Simulation summary

At the RPBE//rev-vdW-DF2 level, the reaction of adsorbed Al(CH3)2 with adsorbed MoF6 to form adsorbed Al(CH3)2F and MoF5 on Mo(111) (remark: a lower minimum lies just before the saddle; the top lies below the separated reactants or products) shows an activation barrier from the separately adsorbed reactants of -0.10 eV.